Q: What does r2SCAN+rVV10 give for Al1 S1 Si1 [R3̄m] (under biaxial strain of +1.5% in the (0001) plane, other dimensions fixed)?
A: The strain energy Es is 5.022 meV per atom and the average in-plane normal stress (+ tensile, − compressive) is 2.486 GPa.

Task: estimate the MACE-MPA-0 (machine-learned potential) result for MgAl2O4 spinel [Fd-3m] (+1.2% uniaxial strain along [111]).
Answer: strain energy Es 1.453 meV per atom and stress along the uniaxial loading direction (positive for tension) 3.997 GPa

Q: What does DFT-r2SCAN give for WZ indium(III) phosphide (-0.8% isotropic strain within the (112̄0) plane)?
A: The strain energy Es is 1.349 meV per atom and the average in-plane normal stress (+ tensile, − compressive) is -1.041 GPa.

Q: What does PET-OMat-S+D3(BJ) (machine-learned potential) give for Cu2 S1 Se3 Si1 Zn1 [Cm] (under biaxial strain of +1.6% in the (001) plane, other dimensions fixed)?
A: The strain energy Es is 5.122 meV per atom and the average in-plane normal stress (+ tensile, − compressive) is 2.456 GPa.

Q: What does DFT (LDA) give for SnSeTe [P-3m1] (+3% biaxial strain in the (0001) plane, other dimensions held)?
A: The strain energy Es is 17.26 meV per atom and the average in-plane normal stress (+ tensile, − compressive) is 3.346 GPa.

Task: estimate the DFT-r2SCAN result for B1 La1 N2 [R3̄m] (-2.25% isotropic strain within the (101̄0) plane).
Answer: strain energy Es 11.20 meV per atom and average in-plane normal stress (+ tensile, − compressive) -4.590 GPa

Task: estimate the OFR2 result for ordered Mg₀.₅Zn₀.₅Te [Pmc2₁] (-1.2% isotropic strain within the (100) plane).
Answer: strain energy Es 1.270 meV per atom and average in-plane normal stress (+ tensile, − compressive) -0.905 GPa

Task: estimate the DFT-PBEsol result for Ag3 As2 O8 Sc1 [C2/m] (+3% strain along [010], no Poisson relaxation).
Answer: strain energy Es 5.298 meV per atom and stress along the uniaxial loading direction (positive for tension) 4.181 GPa

Q: What does PBEsol+D3(BJ) give for AgLi2LaP2 [P-3m1] (+3% uniaxial strain along [0001], other dimensions held)?
A: The strain energy Es is 7.172 meV per atom and the stress along the uniaxial loading direction (positive for tension) is 4.429 GPa.

Task: estimate the DFT-PBEsol result for orthorhombic Ag₃Sn (+2% isotropic strain within the (001) plane) (remark: doubtful).
Answer: strain energy Es 5.375 meV per atom

Task: estimate the DFT (LDA) result for zirconium orthogermanate (ZrGeO₄) [Cmmm] (-0.75% isotropic strain within the (010) plane).
Answer: strain energy Es 2.612 meV per atom and average in-plane normal stress (+ tensile, − compressive) -5.193 GPa

Task: estimate the EAM (force field) result for Co2 Pt1 Ti1 [P4/mmm] (-2.25% isotropic strain within the (001) plane) (remark: doubtful: it relaxed to a cell whose proportions differ from the given one's by over 8%).
Answer: strain energy Es 6.445 meV per atom and average in-plane normal stress (+ tensile, − compressive) -3.606 GPa

Q: What does r2SCAN+rVV10 give for O5 Se1 Ti6 [P6̄2m] (under biaxial strain of +2% in the (101̄0) plane, other dimensions fixed)?
A: The strain energy Es is 13.81 meV per atom and the average in-plane normal stress (+ tensile, − compressive) is 9.777 GPa.

Task: estimate the SevenNet-l3i5 (machine-learned potential) result for Pd2 Ta1 [Immm] (under biaxial strain of -2.25% in the (100) plane, other dimensions fixed).
Answer: strain energy Es 25.70 meV per atom and average in-plane normal stress (+ tensile, − compressive) -12.16 GPa

Q: What does LDA+U give for ordered Mg₀.₆Zn₀.₄Se [I4̄m2] (+3% strain along [110], no Poisson relaxation)?
A: The strain energy Es is 4.538 meV per atom and the stress along the uniaxial loading direction (positive for tension) is 2.163 GPa.

Q: What does GFN1-xTB (tight binding) give for ordered Sn₀.₂₅Si₀.₂₅Ge₀.₅ [Fmm2] (+3% isotropic strain within the (010) plane)?
A: The strain energy Es is 11.22 meV per atom and the average in-plane normal stress (+ tensile, − compressive) is 2.227 GPa.

Task: estimate the DFT-r2SCAN result for w-boron nitride (+1% isotropic strain within the (112̄0) plane).
Answer: strain energy Es 3.539 meV per atom and average in-plane normal stress (+ tensile, − compressive) 10.15 GPa

Task: estimate the DFT-PBEsol result for cristobalite-type aluminum orthophosphate [I4̄] (uniaxially strained by +2.25% along [100]).
Answer: strain energy Es 0.625 meV per atom and stress along the uniaxial loading direction (positive for tension) 1.071 GPa

Task: estimate the DFT-r2SCAN result for CsH2N [Cm] (+2% biaxial strain in the (100) plane).
Answer: strain energy Es 0.962 meV per atom and average in-plane normal stress (+ tensile, − compressive) 0.400 GPa

Task: estimate the DFT-PBEsol result for B2 O6 Pb1 Sn1 [R3̄] (uniaxially strained by +3% along [0001]).
Answer: strain energy Es 2.475 meV per atom and stress along the uniaxial loading direction (positive for tension) 2.219 GPa

Task: estimate the DFT-r2SCAN result for carborundum (SiC) [Imm2] (under biaxial strain of +2.25% in the (010) plane, other dimensions fixed).
Answer: strain energy Es 17.07 meV per atom and average in-plane normal stress (+ tensile, − compressive) 10.72 GPa

Q: What does Stillinger-Weber (force field) give for ordered Cd₀.₅Hg₀.₂₅Zn₀.₂₅Se [Cm] (+0.8% isotropic strain within the (001) plane)?
A: The strain energy Es is 1.016 meV per atom and the average in-plane normal stress (+ tensile, − compressive) is 0.767 GPa.

Task: estimate the PET-OMAD-S+D3(BJ) (machine-learned potential) result for alpha-silver gallate (uniaxially strained by +3% along [11̄00]).
Answer: strain energy Es 6.343 meV per atom and stress along the uniaxial loading direction (positive for tension) 5.745 GPa

Task: estimate the DFT-r2SCAN result for strontium dioxide (SrO₂) [Cmcm] (uniaxially strained by +0.75% along [001]).
Answer: strain energy Es 0.461 meV per atom and stress along the uniaxial loading direction (positive for tension) 1.124 GPa

Q: What does CHGNet 0.3.0 (machine-learned potential) give for Cu2 O2 Sr1 [I4₁/amd] (uniaxially strained by +0.8% along [110])?
A: The strain energy Es is 0.152 meV per atom and the stress along the uniaxial loading direction (positive for tension) is 0.381 GPa.

Q: What does DFT-PBEsol give for ordered Mg₀.₂₅Hg₀.₁₂₅Zn₀.₆₂₅Se [P3m1] (uniaxially strained by +1.5% along [112̄0])?
A: The strain energy Es is 1.000 meV per atom and the stress along the uniaxial loading direction (positive for tension) is 0.879 GPa.

Task: estimate the PET-MAD-S 1.6 (machine-learned potential) result for ordered ZnGe₀.₅Si₀.₅N₂ [I4̄] (-2% isotropic strain within the (001) plane).
Answer: strain energy Es 7.227 meV per atom and average in-plane normal stress (+ tensile, − compressive) -5.517 GPa

Task: estimate the PET-OMAD-S (machine-learned potential) result for Cu4AlGaS6 [Cm] (-1.2% biaxial strain in the (001) plane).
Answer: strain energy Es 2.073 meV per atom and average in-plane normal stress (+ tensile, − compressive) -1.604 GPa

Task: estimate the DFT-PBEsol result for As2 B4 P1 Sb1 [R3m] (under biaxial strain of +1% in the (112̄0) plane, other dimensions fixed).
Answer: strain energy Es 3.071 meV per atom and average in-plane normal stress (+ tensile, − compressive) 3.421 GPa

Q: What does DFT-HSE06 give for Co3N [P6322] (+0.75% uniaxial strain along [0001]) (remark: doubtful)?
A: The strain energy Es is 0.199 meV per atom and the stress along the uniaxial loading direction (positive for tension) is 0.743 GPa.

Task: estimate the TM result for In1 S2 Ta1 [P6̄m2] (uniaxially strained by +2.4% along [0001]) (remark: doubtful).
Answer: strain energy Es 5.168 meV per atom

Q: What does DFT-r2SCAN give for Hg3ZnSeTe3 [Pmm2] (+0.8% biaxial strain in the (001) plane)?
A: The strain energy Es is 0.557 meV per atom and the average in-plane normal stress (+ tensile, − compressive) is 0.337 GPa.